Computed values

| formula | symmetry | theory | C_abs/V of a small sphere in water (400–700 nm) [μm²/μm³] | C_abs/V of a small sphere in water (700–1350 nm) [μm²/μm³] |
|---|---|---|---|---|
| Hf6RuZn | I4/mmm, #139 | r²SCAN | 15 | 4.8 |
| Na2Cu2Se3 | C2/m, #12 | r²SCAN | 14 | 13 |
| Y2InGe2 | Cmmm, #65 | r²SCAN | 16 | 4.6 |
| LaAg2Zn5 | Immm, #71 | r²SCAN | 21 | 3.4 |